First-principles data

Q: What does r²SCAN give for Co incorporated on the Cu sublattice in SrCu2O3 (space group Cmmm) (8.33% Co doping) (remark: doubtful: the cells may be in different spin or electronic states, so their differences needn't come from the stated change)?
A: The density of states within about 0.4 eV of the Fermi level is 0.210 states/eV per atom, the spin polarisation near the Fermi level is 16.57 %, the net spin moment of the cell is 1.617 μB and the largest spin moment on one atom is 1.907 μB.